HSEsol predicts that the (10-10) surface of HfIrIn (space group P-62m) (8.8 Å film) (remark: doubtful: it includes the strain energy of another functional's geometry) has a surface energy γ of 2.12 J/m².
SG4 gives a (112̄0)-oriented surface of Pb₂CdSnSe₄ (space group R3m) (d_slab = 10.5 Å) an E_vac − E_CBM of 3.97 eV.
HSE06 hybrid DFT predicts that a (101̄0)-oriented surface of Y₃AuAl₃Si₂ (space group P6̄2m) (d_slab = 12.0 Å) has a calculated bandgap energy of 0.00 eV.
CAM-B3LYP gives Mg5S3Se2 (space group Immm) a calculated bandgap energy of 5.90 eV.
GGA-PBEsol gives a (010)-oriented surface of Sc₅ZrRh₆ (space group Cmmm) (d_slab = 6.7 Å) a calculated bandgap energy of 0.00 eV.
HSE06 hybrid DFT gives a (101)-oriented surface of L10 VPt (d_slab = 6.6 Å) a calculated bandgap energy of 0.00 eV.
HSE06 hybrid DFT gives a (010)-oriented surface of BaCF (space group C2/m) (d_slab = 8.7 Å) an E_vac − E_CBM of 0.79 eV.
GGA-PBEsol predicts that CoCu₇Pd (space group Imm2) has an average DOS within approximately ±0.4 eV of the Fermi level of 0.707 states/eV per atom, a near-EF spin polarization of -52.42 %, a maximum atom-resolved spin moment of 1.342 μ_B and a formation energy referenced to the I4/mmm phases of CoPd₈ and CoCu₈ of -21.71 meV per atom.